Simulation summary

According to HSE12, the (010) surface of CaBiS2Br [C2/m] (4.0 Å film) has a calculated smallest direct gap of 3.772 eV.
According to DFT (PBEsol), the CoAsTe(001) surface [P2₁3] (t_film = 8.9 Å) (remark: doubtful: the gap is so narrow that the bands may be crossed or inverted) has a calculated smallest direct gap of 0.197 eV.